According to r2SCAN meta-GGA, a nearest-neighbor As_{Si}–P_{Si} pair in diamond cubic Si has a relative energy of the most stable configuration found at 3.85 Å separation (q = +2, closest pair set to zero) of -0.46 eV, a relative energy of the most stable configuration found at 4.52 Å separation (q = +2, closest pair set to zero) of -0.52 eV and a relative energy of the most stable configuration found at 5.45 Å separation (q = +2, closest pair set to zero) of -0.56 eV.

At the r2SCAN+rVV10 with HSE06 band edges level, Vac_{Mg} in MgZnSe2 (space group I-42d, #122) (remark: further charges may be stable) shows a zero-phonon line energy E_ZPL for capture of an electron by the defect with charge -1 of 1.49 eV, a Franck-Condon shift dFC for capture of an electron by a center of charge -1 of 0.48 eV, a mean phonon energy of the q → q − 1 electron-capture transition with q = -1 of 22 meV, a lower bound on the HR factor for electron capture at charge -1 of 21.9, a classical barrier for electron capture by multiphonon emission at a center of charge -1 of 0.54 eV and a vertical emission energy for radiative electron capture by the -1 state of 1.01 eV.